At the HSE06 level, a (100) slab of perovskite gadolinium manganite (t_film = 11.1 Å) (remark: not the ground state) shows an ionization energy of 5.14 eV. According to r2SCAN, a (10-11) slab of rhombohedral Pt1 V4 (R-3m, #166) (t_film = 10.5 Å) has a density of states within about 0.2 eV of the Fermi level of 0.997 states/eV per atom.